{"formula": "(131)-oriented Ac3 In1 S6 surface", "sg": "Cmc21", "xc": "r2SCAN+rVV10", "surface energy [J/m²]": 0.73}
{"formula": "strontium nitride chloride", "sg": "R-3m", "xc": "optB86b-vdW", "density [g/cm³]": 4.12, "energy above competing phases [meV/atom]": -101}
{"formula": "O4 Sn1 Zr1", "sg": "Cmmm", "xc": "phonons at Γ and the response to a field (r2SCAN)", "static permittivity, as AMSET was given it": 18.4, "polar phonon's effective energy [meV]": 77}
{"formula": "Ga16 Pd3 Y4", "sg": "P4/mmm", "case": "wavelength: 633, thickness: 10", "xc": "PBEsol, for the best-conducting or the mean polarisation", "remark": "above a zero of ε1 at 0.70 eV that is too damped to count", "energy of the lowest plasmon for the best-conducting or the mean polarisation [eV]": 13.77}
{"formula": "La1 Na1 Se4", "sg": "P4/nbm", "xc": "HSE06", "calculated least direct gap [eV]": 2.18}
{"formula": "zircon-type LuPO4", "sg": "I41/amd", "experiment": "refractive index 1.855 (at 589 nm, along c)", "xc": "HSEsol, of the electrons alone, at long wavelengths", "refractive index": 1.757, "birefringence": 0.089}
{"formula": "Ag2 Mg1 Si1 Te4", "sg": "I-4", "case": "temperature: 300", "xc": "Boltzmann equation in r2SCAN", "mean lattice thermal conductivity at 300 K by the Boltzmann equation in r2SCAN [W/(m K)]": 1.01, "lattice thermal conductivity in its worst direction at 300 K by the Boltzmann equation in r2SCAN [W/(m K)]": 1.00, "ratio of the best direction's lattice thermal conductivity to the worst's at 300 K by the Boltzmann equation in r2SCAN": 1.01, "mean width of the phonons, as a share of their frequency, at 300 K by the Boltzmann equation in r2SCAN [%]": 4.01, "share of the lattice thermal conductivity that is tunnelling between modes at 300 K by the Boltzmann equation in r2SCAN [%]": 8.52}
{"formula": "Ca1 Si3 Sr4", "sg": "I4/mcm", "xc": "r2SCAN, with independent particles", "film's extinction coefficient k at 365 nm": 2.27, "film's refractive index n at 365 nm": 1.91}
{"formula": "GaRuO4", "sg": "P21/c", "xc": "r²SCAN", "volume [Å³ per atom]": 10.3}
{"formula": "(102)-oriented Dy1 N2 Ta1 surface", "sg": "Pnma", "xc": "r²SCAN", "work function [eV]": 2.55}
{"formula": "As1 In1 Te3", "sg": "P21/m", "xc": "r2SCAN+rVV10", "formation energy [eV per atom]": -0.19}
{"formula": "LiNi4O8", "sg": "C2/m", "xc": "r2SCAN+U", "formation energy [eV per atom]": -0.97}
{"formula": "Nb4 O15 Sr5", "sg": "P-3c1", "xc": "r²SCAN", "bulk modulus [GPa]": 132}
{"formula": "Au4 In1 Sc1", "sg": "F-43m", "xc": "r²SCAN", "highest vibration at Γ, without the longitudinal shift [cm⁻¹]": 230, "lowest optical vibration [cm⁻¹]": -57}
{"formula": "Sc1 Te2", "sg": "Immm", "xc": "r2SCAN+rVV10", "density [g/cm³]": 6.15, "energy above competing phases [meV/atom]": 56, "cohesive energy [eV/atom]": 4.22, "states at Fermi level [per eV per atom]": 0.28}
{"formula": "(001)-oriented Cu1 In2 Sm1 surface", "sg": "I4/mmm", "xc": "r²SCAN", "work function [eV]": 4.15}